DFT results

When heavily doped InGaZnO<sub>4</sub> (R3m) in which 1.4×10²¹ antimony atoms per cm³ replace 11.1% of the gallium atoms (crystal with Ga and Zn in separate layers, periodic array of neutral dopants, at the undoped r2SCAN lattice, site symmetry m, no spin-orbit coupling) is calculated with TASK on r2SCAN geometries (remark: not checked against measurements; another form is close in energy, and other methods may prefer it; one dopant per cell can't show mixed charge states), the number of free carriers per dopant in the host's bands is 0.00.
When In2O3 (Ia-3) with La on 1.56% of the In sites (4.8×10²⁰ cm⁻³) (periodic array of neutral dopants, site beside 6 O, at the undoped r2SCAN lattice, site symmetry 2, no spin-orbit coupling) is calculated with TASK on r2SCAN geometries (remark: not checked against measurements; another form is close in energy, and other methods may prefer it), the number of free carriers per dopant in the host's bands is 0.00.